Computed values

[B2GP-PLYP-D3(BJ)//ωB97X-D3(BJ)] the gas-phase dissociative electron attachment e⁻ + COBr → CO + Br⁻ (remark: not checked against measurements): 0 K thermochemical limit for the reaction = -3.32 eV
[HSE06-D3//r2SCAN+rVV10] Si(nPr)(OMe)3 adsorbed on β-Si3N4(0001) with 6.0 NH2 and 6.0 NH per nm², coverage 0.67 × 10¹⁴ cm⁻², molecular state (remark: not checked against measurements): adsorption energy, defined as E(adsorbate/surface) − E(surface) − E(free adsorbate) = -0.83 eV
[optB88-vdW//rev-vdW-DF2] step in which adsorbed WO(CH3)F3 and adsorbed H react to give adsorbed WOF3 and adsorbed CH4 on W(110) (remark: the same calculation in rev-vdW-DF2 missed its lab check): transition-state energy relative to the separately adsorbed reactants = 1.18 eV
[rev-vdW-DF2] CH3NH* → CH3N* + H* on Ir(111): stretched N-H bond length in the TS geometry (bond breaking) = 1.37 Å, ν‡ (magnitude of the imaginary frequency, fixed slab) = 1080 cm⁻¹, net Bader charge of the adsorbate at the transition state = -0.28 e, ZPE correction to E_a,fwd = -0.17 eV
[LC-ωPBE-D3(BJ)/SMD//B3LYP-D4] the aqueous cleavage of the Si-Si bond of SiH3-SiH3 (a cluster model of silicon) by water (helped by ethylenediamine), 3 further explicit waters, etchant at 1 mol/L, associative path (remark: this method missed its lab check): complexation free energy at 25 °C (reactant complex minus separated reactants) = 31.8 kJ/mol, ΔG‡(TS1) vs. separated reactants (Si–O formation + H transfer, 25 °C) = 68.9 kJ/mol, Gibbs free energy of the first intermediate (adduct) relative to the separated reactants at 25 °C = 67.5 kJ/mol, ΔG(TS2, Si–Si cleavage) vs. separated reactants at 25 °C = 76.4 kJ/mol, Gibbs free energy change at 25 °C from the separated reactants to the second intermediate, with the bond broken and a new group bonded to the central atom = 64.8 kJ/mol, Gibbs free energy of intermediate 3 (bond cleaved, new group on the central atom) relative to the separated reactants at 25 °C = 66.0 kJ/mol
[ωB97M-V//ωB97X-D3(BJ)] splitting of a free TaO2Cl molecule into neutral TaO2 and Cl fragments (remark: not checked against measurements): bond cleavage energy at 0 K = 4.65 eV
[B3LYP-D4/C-PCM with no outer waters] aqueous [Cu(C4H4O5)(H2O)5], octahedral, doublet, ligand bound by 1 carboxyl O, protonated at alcohol O; ligand, in any protonation state: L-malate: largest harmonic wavenumber = 3844 cm⁻¹
[RPBE//rev-vdW-DF2] the reaction CH2CH* → CH2C* + H* on Si-terminated CoSi2(111) (remark: not checked against measurements): surface reaction energy ΔE, each adsorbate in its own cell = 0.60 eV
[LAK on r2SCAN geometries] amorphous In-Ga-Zn-O (In:Ga:Zn = 1:1:4), Zn atom (neighbours O at 1.93, 1.94 and 1.97 Å; H at 1.70 and 1.83 Å; nearest metal Zn at 2.65 Å; 1.7 Å from the defect) at an O vacancy holding two H (charge +1; as two H on metals; the missing O was bonded to 1 In and 3 Zn; nearest metals Zn at 1.8 Å, Zn at 1.9 Å, Zn at 2.1 Å, In at 2.6 Å and Ga at 3.2 Å) (remark: a learned potential made the glass; the isotropic part lacks core polarization; this form is never the stable one in HSE06): A_iso(⁶⁷Zn) = -49.0 MHz, ⁶⁷Zn hyperfine principal value (smallest in magnitude) = -34.7 MHz, intermediate-magnitude ⁶⁷Zn A-tensor principal component = -46.7 MHz, ⁶⁷Zn HFC tensor principal value of greatest magnitude = -65.5 MHz
[PBEsol on HSE06 geometries] monoclinic HfO2, Li_i, charge 0, spin 1/2, about C1 symmetry, nucleus: Hf with 7 O at 2.05 to 2.23 Å, 3.3 Å from the atom with the most spin (remark: this charge is never the stable one): net spin within the atom's Voronoi cell = 0.038 electrons
[r2SCAN-D4//ωB97X-D3(BJ)] gas-phase dissociative ionization e⁻ + Se(NMe2)2 → Se(NMe2)⁺ + NMe2 + 2 e⁻ (remark: not checked against measurements): 0 K thermochemical limit for the reaction = 9.31 eV
[harmonic transition-state theory on RPBE//rev-vdW-DF2] the reaction Ti(CH3CH(CH3)O)3* → Ti(CH3CH(CH3)O)2* + CH3CH(CH3)O* on Al-terminated Al3Ti(110): base-10 logarithm of the forward reaction rate constant in s⁻¹ at 200 °C = 1.4, base-10 logarithm of the forward reaction rate constant in s⁻¹ at 300 °C = 3.2, base-10 logarithm of the forward reaction rate constant in s⁻¹ at 400 °C = 4.6, 300 °C reverse rate constant per site at unit coverages, log10(k/s⁻¹) = 6.4